Computed values

r2SCAN+rVV10 predicts that rhombohedral BiAlO3 (space group R3c) has an E_form of -2.34 eV per atom.

r2SCAN meta-GGA gives the lithium magnesium niobium oxide LiMgNbO4 (space group No. 95) an E_form of -2.84 eV per atom.

r2SCAN meta-GGA predicts that Cs2SnP2 (space group Ibam) has an E_form of -0.51 eV per atom.

r2SCAN meta-GGA gives the hafnium titanium nitride Hf3TiN4 (space group No. 166) an E_form of -1.91 eV per atom.

DFT-LDA gives DyCr4Al8 (space group I4/mmm) an E_form of -0.20 eV per atom.

r2SCAN meta-GGA predicts that Zn4BeS5 (space group I-4m2) has an E_form of -1.01 eV per atom.

r2SCAN meta-GGA predicts that ErNi2Al3 intermetallic (space group No. 191) has an E_form of -0.70 eV per atom.

r2SCAN meta-GGA predicts that LaMgAl4 intermetallic (space group No. 216) has an E_form of -0.21 eV per atom.

r2SCAN meta-GGA gives Ba2Ag2Sn intermetallic (space group No. 71) an E_form of -0.49 eV per atom.

r2SCAN meta-GGA gives Pr2Sn2O7 (space group Fd-3m) an E_form of -2.76 eV per atom.

r2SCAN meta-GGA gives perovskite barium stannate an E_form of -2.46 eV per atom.

r2SCAN+rVV10 gives calcium tellurite (space group No. 4) an E_form of -2.16 eV per atom. Experimentally, CaTeO3 (phase not stated) has a formation enthalpy of -1123 kJ/mol.

r2SCAN+rVV10 gives NaScSe2 (space group R-3m) an E_form of -1.85 eV per atom.

r2SCAN meta-GGA predicts that Magnéli phase Ti9O17 has an E_form of -3.30 eV per atom.

r2SCAN meta-GGA gives Ba2NpNbO6 (space group C2/m) an E_form of -3.24 eV per atom.

GGA-PBEsol predicts that the titanium zinc boride Ti2ZnB2 (space group No. 65) has an E_form of -0.77 eV per atom.